DFT results

With binary-encounter-Bethe (BEB) theory on Hartree-Fock orbitals with an ωB97M-V threshold, we obtain for gaseous Y(NH2)2 (name: diamidoyttrium) (remark: not checked against measurements; Hartree-Fock's electronic state may differ from DFT's) a total cross section for ionization by electron impact at 8 eV of 1.40 Å², a total cross section for ionization by electron impact at 10 eV of 2.20 Å², a total cross section for ionization by electron impact at 12 eV of 3.19 Å², a total cross section for ionization by electron impact at 15 eV of 4.55 Å², a total cross section for ionization by electron impact at 20 eV of 6.58 Å² and a total cross section for ionization by electron impact at 30 eV of 8.89 Å². Calculations on gaseous TaCl2Br2 (name: dibromodichlorotantalum) with binary-encounter-Bethe (BEB) theory on Hartree-Fock orbitals with an ωB97M-V threshold (remark: not checked against measurements; Hartree-Fock's electronic state may differ from DFT's) yield a total cross section for ionization by electron impact at 8 eV of 0.0495 Å², a total cross section for ionization by electron impact at 10 eV of 0.283 Å², a total cross section for ionization by electron impact at 12 eV of 0.525 Å², a total cross section for ionization by electron impact at 15 eV of 2.40 Å², a total cross section for ionization by electron impact at 20 eV of 7.00 Å² and a total cross section for ionization by electron impact at 30 eV of 12.6 Å². With binary-encounter-Bethe (BEB) theory on Hartree-Fock orbitals with an ωB97M-V threshold, we obtain for gaseous InMe(NMe2) (name: (dimethylamido)(methyl)indium) (remark: not checked against measurements) a total cross section for ionization by electron impact at 8 eV of 0.135 Å², a total cross section for ionization by electron impact at 10 eV of 0.700 Å², a total cross section for ionization by electron impact at 12 eV of 1.49 Å², a total cross section for ionization by electron impact at 15 eV of 2.88 Å², a total cross section for ionization by electron impact at 20 eV of 6.09 Å² and a total cross section for ionization by electron impact at 30 eV of 10.6 Å². Calculations on gaseous TaEtCl3 (name: trichloro(ethyl)tantalum) with binary-encounter-Bethe (BEB) theory on Hartree-Fock orbitals with an ωB97M-V threshold (remark: not checked against measurements; Hartree-Fock's electronic state may differ from DFT's) yield a total cross section for ionization by electron impact at 8 eV of 0.0904 Å², a total cross section for ionization by electron impact at 10 eV of 0.332 Å², a total cross section for ionization by electron impact at 12 eV of 0.600 Å², a total cross section for ionization by electron impact at 15 eV of 2.10 Å², a total cross section for ionization by electron impact at 20 eV of 6.65 Å² and a total cross section for ionization by electron impact at 30 eV of 12.7 Å². With binary-encounter-Bethe (BEB) theory on Hartree-Fock orbitals with an ωB97M-V threshold, we obtain for gaseous InMe(NMe3) (name: methyl(trimethylamine)indium) (remark: not checked against measurements) a total cross section for ionization by electron impact at 8 eV of 0.590 Å², a total cross section for ionization by electron impact at 10 eV of 1.45 Å², a total cross section for ionization by electron impact at 12 eV of 2.33 Å², a total cross section for ionization by electron impact at 15 eV of 3.93 Å², a total cross section for ionization by electron impact at 20 eV of 7.55 Å² and a total cross section for ionization by electron impact at 30 eV of 12.8 Å². With binary-encounter-Bethe (BEB) theory on Hartree-Fock orbitals with an ωB97M-V threshold, we obtain for gaseous ZrFCl (name: chlorofluorozirconium) (remark: not checked against measurements; its ionization threshold is unsure; Hartree-Fock's electronic state may differ from DFT's) a total cross section for ionization by electron impact at 8 eV of 0.141 Å², a total cross section for ionization by electron impact at 10 eV of 0.571 Å², a total cross section for ionization by electron impact at 12 eV of 1.04 Å², a total cross section for ionization by electron impact at 15 eV of 2.14 Å², a total cross section for ionization by electron impact at 20 eV of 4.05 Å² and a total cross section for ionization by electron impact at 30 eV of 6.46 Å². With binary-encounter-Bethe (BEB) theory on Hartree-Fock orbitals with an ωB97M-V threshold, we obtain for gaseous Ru(acac)(CO) (name: (acetylacetonato)(carbonyl)ruthenium) (remark: not checked against measurements; Hartree-Fock's electronic state may differ from DFT's) a total cross section for ionization by electron impact at 8 eV of 0.0427 Å², a total cross section for ionization by electron impact at 10 eV of 0.373 Å², a total cross section for ionization by electron impact at 12 eV of 1.28 Å², a total cross section for ionization by electron impact at 15 eV of 2.92 Å², a total cross section for ionization by electron impact at 20 eV of 6.95 Å² and a total cross section for ionization by electron impact at 30 eV of 13.7 Å². Calculations on gaseous HfCpCl2 (name: dichloro(cyclopentadienyl)hafnium) with binary-encounter-Bethe (BEB) theory on Hartree-Fock orbitals with an ωB97M-V threshold (remark: not checked against measurements; Hartree-Fock's electronic state may differ from DFT's) yield a total cross section for ionization by electron impact at 8 eV of 0.213 Å², a total cross section for ionization by electron impact at 10 eV of 0.572 Å², a total cross section for ionization by electron impact at 12 eV of 1.38 Å², a total cross section for ionization by electron impact at 15 eV of 3.73 Å², a total cross section for ionization by electron impact at 20 eV of 8.32 Å² and a total cross section for ionization by electron impact at 30 eV of 14.6 Å². Calculations on gaseous Ir(CO)4 (name: tetracarbonyliridium) with binary-encounter-Bethe (BEB) theory on Hartree-Fock orbitals with an ωB97M-V threshold (remark: not checked against measurements; Hartree-Fock's electronic state may differ from DFT's) yield a total cross section for ionization by electron impact at 8 eV of 0.109 Å², a total cross section for ionization by electron impact at 10 eV of 0.388 Å², a total cross section for ionization by electron impact at 12 eV of 0.816 Å², a total cross section for ionization by electron impact at 15 eV of 1.88 Å², a total cross section for ionization by electron impact at 20 eV of 3.89 Å² and a total cross section for ionization by electron impact at 30 eV of 8.52 Å². Calculations on gaseous IrMe3 (name: trimethyliridium) with binary-encounter-Bethe (BEB) theory on Hartree-Fock orbitals with an ωB97M-V threshold (remark: not checked against measurements; Hartree-Fock's electronic state may differ from DFT's) yield a total cross section for ionization by electron impact at 8 eV of 0.0871 Å², a total cross section for ionization by electron impact at 10 eV of 0.483 Å², a total cross section for ionization by electron impact at 12 eV of 1.20 Å², a total cross section for ionization by electron impact at 15 eV of 2.92 Å², a total cross section for ionization by electron impact at 20 eV of 6.63 Å² and a total cross section for ionization by electron impact at 30 eV of 11.6 Å². Calculations on gaseous BMe(NEt2) (name: (diethylamido)(methyl)boron) with binary-encounter-Bethe (BEB) theory on Hartree-Fock orbitals with an ωB97M-V threshold (remark: not checked against measurements) yield a total cross section for ionization by electron impact at 8 eV of 0.261 Å², a total cross section for ionization by electron impact at 10 eV of 0.636 Å², a total cross section for ionization by electron impact at 12 eV of 1.13 Å², a total cross section for ionization by electron impact at 15 eV of 2.31 Å², a total cross section for ionization by electron impact at 20 eV of 6.06 Å² and a total cross section for ionization by electron impact at 30 eV of 11.8 Å². Calculations on gaseous ZrOF (name: fluorooxozirconium) with binary-encounter-Bethe (BEB) theory on Hartree-Fock orbitals with an ωB97M-V threshold (remark: not checked against measurements; Hartree-Fock's electronic state may differ from DFT's) yield a total cross section for ionization by electron impact at 8 eV of 0.190 Å², a total cross section for ionization by electron impact at 10 eV of 0.654 Å², a total cross section for ionization by electron impact at 12 eV of 1.03 Å², a total cross section for ionization by electron impact at 15 eV of 1.72 Å², a total cross section for ionization by electron impact at 20 eV of 3.00 Å² and a total cross section for ionization by electron impact at 30 eV of 4.76 Å². With binary-encounter-Bethe (BEB) theory on Hartree-Fock orbitals with an ωB97M-V threshold, we obtain for gaseous GaMe(SMe) (name: (methanethiolato)(methyl)gallium) (remark: not checked against measurements) a total cross section for ionization by electron impact at 8 eV of 0.106 Å², a total cross section for ionization by electron impact at 10 eV of 0.551 Å², a total cross section for ionization by electron impact at 12 eV of 1.45 Å², a total cross section for ionization by electron impact at 15 eV of 2.95 Å², a total cross section for ionization by electron impact at 20 eV of 5.94 Å² and a total cross section for ionization by electron impact at 30 eV of 9.78 Å². With binary-encounter-Bethe (BEB) theory on Hartree-Fock orbitals with an ωB97M-V threshold, we obtain for gaseous B(OEt)2 (name: diethoxoboron) (remark: not checked against measurements) a total cross section for ionization by electron impact at 8 eV of 0.0407 Å², a total cross section for ionization by electron impact at 10 eV of 0.283 Å², a total cross section for ionization by electron impact at 12 eV of 0.501 Å², a total cross section for ionization by electron impact at 15 eV of 1.34 Å², a total cross section for ionization by electron impact at 20 eV of 4.17 Å² and a total cross section for ionization by electron impact at 30 eV of 9.03 Å². Calculations on gaseous BiPh (name: phenylbismuth) with binary-encounter-Bethe (BEB) theory on Hartree-Fock orbitals with an ωB97M-V threshold (remark: not checked against measurements) yield a total cross section for ionization by electron impact at 8 eV of 0.160 Å², a total cross section for ionization by electron impact at 10 eV of 0.972 Å², a total cross section for ionization by electron impact at 12 eV of 2.54 Å², a total cross section for ionization by electron impact at 15 eV of 4.76 Å², a total cross section for ionization by electron impact at 20 eV of 8.36 Å² and a total cross section for ionization by electron impact at 30 eV of 13.3 Å². With binary-encounter-Bethe (BEB) theory on Hartree-Fock orbitals with an ωB97M-V threshold, we obtain for gaseous TaCl3Br (name: bromotrichlorotantalum) (remark: not checked against measurements; Hartree-Fock's electronic state may differ from DFT's) a total cross section for ionization by electron impact at 8 eV of 0.0367 Å², a total cross section for ionization by electron impact at 10 eV of 0.259 Å², a total cross section for ionization by electron impact at 12 eV of 0.460 Å², a total cross section for ionization by electron impact at 15 eV of 1.94 Å², a total cross section for ionization by electron impact at 20 eV of 6.25 Å² and a total cross section for ionization by electron impact at 30 eV of 11.6 Å². Calculations on gaseous Si(vinyl) (name: vinylsilicon) with binary-encounter-Bethe (BEB) theory on Hartree-Fock orbitals with an ωB97M-V threshold (remark: not checked against measurements) yield a total cross section for ionization by electron impact at 8 eV of 0.307 Å², a total cross section for ionization by electron impact at 10 eV of 0.806 Å², a total cross section for ionization by electron impact at 12 eV of 1.61 Å², a total cross section for ionization by electron impact at 15 eV of 2.89 Å², a total cross section for ionization by electron impact at 20 eV of 4.83 Å² and a total cross section for ionization by electron impact at 30 eV of 7.31 Å². With binary-encounter-Bethe (BEB) theory on Hartree-Fock orbitals with an ωB97M-V threshold, we obtain for gaseous Si(NMe2)2 (name: bis(dimethylamido)silicon) (remark: not checked against measurements) a total cross section for ionization by electron impact at 8 eV of 0.0584 Å², a total cross section for ionization by electron impact at 10 eV of 0.690 Å², a total cross section for ionization by electron impact at 12 eV of 1.68 Å², a total cross section for ionization by electron impact at 15 eV of 3.28 Å², a total cross section for ionization by electron impact at 20 eV of 7.14 Å² and a total cross section for ionization by electron impact at 30 eV of 13.0 Å². With binary-encounter-Bethe (BEB) theory on Hartree-Fock orbitals with an ωB97M-V threshold, we obtain for gaseous Mo(NCMe) (name: (acetonitrile)molybdenum) (remark: not checked against measurements; Hartree-Fock's electronic state may differ from DFT's) a total cross section for ionization by electron impact at 8 eV of 0.178 Å², a total cross section for ionization by electron impact at 10 eV of 0.805 Å², a total cross section for ionization by electron impact at 12 eV of 1.74 Å², a total cross section for ionization by electron impact at 15 eV of 3.29 Å², a total cross section for ionization by electron impact at 20 eV of 5.94 Å² and a total cross section for ionization by electron impact at 30 eV of 9.38 Å². With binary-encounter-Bethe (BEB) theory on Hartree-Fock orbitals with an ωB97M-V threshold, we obtain for gaseous SiMe(OEt)2 (name: diethoxo(methyl)silicon) (remark: not checked against measurements) a total cross section for ionization by electron impact at 8 eV of 0.145 Å², a total cross section for ionization by electron impact at 10 eV of 0.476 Å², a total cross section for ionization by electron impact at 12 eV of 0.765 Å², a total cross section for ionization by electron impact at 15 eV of 1.96 Å², a total cross section for ionization by electron impact at 20 eV of 5.87 Å² and a total cross section for ionization by electron impact at 30 eV of 12.1 Å². Calculations on gaseous Cu(N2) (name: (dinitrogen)copper) with binary-encounter-Bethe (BEB) theory on Hartree-Fock orbitals with an ωB97M-V threshold (remark: not checked against measurements; Hartree-Fock's electronic state may differ from DFT's) yield a total cross section for ionization by electron impact at 8 eV of 0.104 Å², a total cross section for ionization by electron impact at 10 eV of 0.590 Å², a total cross section for ionization by electron impact at 12 eV of 0.991 Å², a total cross section for ionization by electron impact at 15 eV of 1.56 Å², a total cross section for ionization by electron impact at 20 eV of 2.59 Å² and a total cross section for ionization by electron impact at 30 eV of 4.29 Å².